Computed values

1. Y7SbAs5 (Cmcm): r2SCAN+rVV10 resistivity × MFP, worst axis 108 ×10⁻¹⁶ Ω m²
2. Ca3TbTi4O12 (Pm): r2SCAN+U formation energy per atom -3.50 eV per atom
3. CsSrCrO4 (P21/m): r2SCAN+U Cs-site V_zz 5.13 ×10²¹ V/m², asymmetry parameter η of the Cs EFG tensor 0.26, Cs NQCC (absolute value) 0.426 MHz, highest Cs NQR frequency 0.091 MHz, Sr-site V_zz 3.88 ×10²¹ V/m², asymmetry parameter η of the Sr EFG tensor 0.54
4. ScMgIrSn (F-43m), Ir-193 Moessbauer spectrometry: r²SCAN isomeric shift of iridium referred to Ir metal -0.13 mm/s, iridium quadrupole splitting Δ 0.00 mm/s
5. Mn2Ni9Bi (P4/mmm): r²SCAN logarithmic volume derivative of the magnetic moment 0.75, B 170 GPa
6. D019 MoCo3 (P63/mmc): r²SCAN Co NQCC (absolute value) 34.3 MHz, highest Co NQR frequency 7.13 MHz
7. Y5Ga2Te (I4/mcm): r²SCAN 4d-projected electron count per Y site in the occupied bands 2.1, occupied Y 4d band center relative to the Fermi level -1.60 eV, 4s-projected electron count per Ga site in the occupied bands 1.1, occupied Ga 4s band center relative to the Fermi level -6.23 eV, 4p-projected electron count per Ga site in the occupied bands 2.5, occupied Ga 4p band center relative to the Fermi level -1.63 eV
8. RbTlBiBr6 (P312): r2SCAN+rVV10 DOS effective mass m_d* of the conduction band 2.3 m_0, conduction-band effective DOS at 300 K 8.7e+19 per cm³, separation between the lowest conduction band and the next one of the same spin 2.47 eV, effective mass (holes) 16 m_0, valence-band density-of-states effective mass 14 m_0, valence-band effective DOS at 300 K 1.3e+21 per cm³